Q: What does HSE06 give for Sr on Hf's site in HfO2 (space group Pca21) (net spin 2 μB at charge +2 and 1 μB at charge +1, in a metastable form at charge +1) (remark: the same atoms are lower as another defect; such energies were too low in their lab check)?
A: The vertical emission energy for radiative electron capture at charge state +2 is 4.04 eV and the vertical photoionization energy for hole emission from charge state +2 is 2.05 eV.

Task: estimate the r2SCAN result for the nitrogen interstitial in m-zirconium oxide (net spin 1 μB at charge -2 and 0 μB at charge -3) (remark: one charge is never the lowest (negative U); the host also self-traps holes; such energies were too low in their lab check).
Answer: vertical luminescence energy for valence-band hole capture, initial defect charge -3 0.68 eV and vertical photoionization energy for hole emission from charge state -2 3.80 eV

Q: What does r2SCAN give for the nitrogen self-interstitial in BN (boron nitride) (space group No. 216) (net spin 2 μB at charge +1 and 1 μB at charge 0) (remark: such energies were too low in their lab check)?
A: The vertical emission energy for radiative electron capture at charge state +1 is 3.03 eV, the E_abs for electron photoemission to the conduction band from q = 0 (vertical) is 4.31 eV, the vertical luminescence energy for valence-band hole capture, initial defect charge 0 is 0.68 eV and the vertical photoionization energy for hole emission from charge state +1 is 1.97 eV.

Q: What does HSE06 give for the complex formed by antimony on a lattice site and the silicon self-interstitial in silicon-I (net spin 1 μB at charge 0 and 0 μB at charge -1) (remark: it has rearranged away from the named sites; such energies were too low in their lab check)?
A: The vertical emission energy for radiative electron capture at charge state 0 is 0.27 eV, the E_abs for electron photoemission to the conduction band from q = -1 (vertical) is 0.35 eV, the vertical luminescence energy for valence-band hole capture, initial defect charge -1 is 0.79 eV and the vertical photoionization energy for hole emission from charge state 0 is 0.87 eV.